| compound | theory | remark | magnetic moment per atom [Bohr magnetons per atom] |
|---|---|---|---|
| gaspéite (nickel(II) carbonate) | r2SCANh | in its own antiferromagnetic order | 0.00 |